In/Lu co-doped zinc-blende AlN (8.33% In and 8.33% Lu, as fractions of cation sites), zero pressure, one Al₄₀In₄Lu₄N₄₈ SQS | r2SCAN+rVV10 | Q_Bader(Al), mean: 2.49 e | Q_Bader(Lu), mean: 1.91 e | Q_Bader(In), mean: 1.49 e | Q_Bader(N), mean: -2.36 e